Calculated properties

HSE06 predicts that SrLaBr<sub>5</sub> (strontium lanthanum bromide) (space group P2<sub>1</sub>/m) has a calculated direct band gap of 4.09 eV. HSE06 predicts that AuOCl (space group P2<sub>1</sub>/c) has a calculated direct band gap of 1.83 eV. HSE06 gives LiGeCl<sub>3</sub> (space group R3c) a calculated direct band gap of 3.27 eV. r2SCAN gives ordered NaTa<sub>0.5</sub>Nb<sub>0.5</sub>O<sub>3</sub> (space group R3) a calculated direct band gap of 4.79 eV. HSE06 predicts that SrMg<sub>2</sub>Ga<sub>2</sub>N<sub>4</sub> (strontium magnesium gallium nitride) (space group Cm) has a calculated direct band gap of 2.99 eV. HSE06 predicts that Ca<sub>2</sub>(CN<sub>2</sub>)I<sub>2</sub> (space group C2/m) has a calculated direct band gap of 4.95 eV. r2SCAN gives LaLuAl<sub>2</sub>O<sub>6</sub> (lanthanum lutetium aluminum oxide) (space group P2<sub>1</sub>/m) a calculated direct band gap of 5.52 eV. r2SCAN+rVV10 gives Cs<sub>2</sub>Sn<sub>2</sub>O<sub>3</sub> (cesium tin oxide) (space group I4/mmm) a calculated direct band gap of 2.03 eV. HSE06 gives γ-InSe (space group R3m) a calculated direct band gap of 1.04 eV. In the lab, InSe (R3m) shows a smallest direct gap of 1.35 eV (rhombohedral). HSE06 gives Rb<sub>2</sub>NaAlBi<sub>2</sub> intermetallic (space group Ibam) a calculated direct band gap of 1.06 eV. HSE06 gives Ag<sub>2</sub>SrSnS<sub>4</sub> (silver strontium tin sulfide) (space group I222) a calculated direct band gap of 1.85 eV. HSE06 gives Ag2Cd5In4Se12 (space group P21) a calculated direct band gap of 1.54 eV. HSE06 predicts that K<sub>2</sub>PdH<sub>4</sub> (potassium palladium hydride) (space group I4/mmm) has a calculated direct band gap of 3.93 eV. HSE06 gives Cd(OH)Br (space group P6<sub>3</sub>mc) a calculated direct band gap of 2.90 eV. HSE06 predicts that Mg2In2S5 (space group P-3m1) has a calculated direct band gap of 2.09 eV. HSE06 predicts that CsLiTe (cesium lithium telluride) (space group P4/nmm) has a calculated direct band gap of 3.16 eV and a mass density of 4.19 g cm⁻³.